Computed values

Within rev-vdW-DF2//r²SCAN+rVV10, the reaction C5H9O2* → C4H9* + CO2 at a full inhibitor layer of pivalic acid (bound by tBuCOOH → C5H9O2* + ½ H2; 3.9 per nm²) on bare TiN(100) (1.78 nm² cell) (remark: r2SCAN+rVV10 missed its lab check on layers' densities and losses; from a constrained structure, not a true saddle; its electronic state is in doubt; the path was followed in a higher electronic state; the saddle may be that of another motion) is found to have an activation energy (E_act) of 3.17 eV.
Within r²SCAN+rVV10, the reaction Ru(tmm)(CO)3 → Ru(tmm)(CO)2* + CO (Ru(tmm)(CO)3 = tricarbonyl(trimethylenemethane)ruthenium) on bare amorphous HfO2 (1.19 nm² cell) (remark: this method missed its lab check on barriers; one patch of a glass that a learned potential made; the adsorbed molecule has a nearly broken bond) is found to have an activation barrier from the adsorbed state of 1.39 eV.